| formula | space group | case | method | density of states within about 0.4 eV of the Fermi energy [states/eV per atom] |
|---|---|---|---|---|
| La$_{4}$Zn$_{3}$Si$_{5}$ | P$\bar{6}$m2 | Ga substitutional on Zn (site 1 of 2), site fraction 1/9 | optB88-vdW | 0.419 |